Simulation summary

Formula & System & Functional & Remark & Nuclear quadrupole coupling constant C_Q of ¹⁷O [MHz] \\
\hline
low-density amorphous structure of InGaZnO$_{4}$ at 5.24 grams per cubic centimetre & O atom (bonded to 1 In, 1 Ga and 1 Zn at 1.86 to 2.10 Å), sample 5, generated by quenching, no defect introduced & LAK on r²SCAN geometries & such values missed their lab check; a learned potential made the glass & 5.43 \\